ZrTi5O8 (Cmmm, #65)
functional: PBEsol
theoretical bandgap energy: 0.0 eV